Simulation summary

Crystal & System & Functional & Remark & Shortest cell edge in the pseudocubic setting [angstrom] & Intermediate edge length of the pseudocubic cell [angstrom] & max(a$_{pc}$, b$_{pc}$, c$_{pc}$) [angstrom] \\
\hline
HfO$_{2}$ in the orthorhombic Pbcn structure & epitaxially strained to the (101) plane of the polar phase at +2% biaxial strain, in its own lowest-energy orientation & DFT-LDA & not checked against measurements & 4.931 & 5.077 & 5.542 \\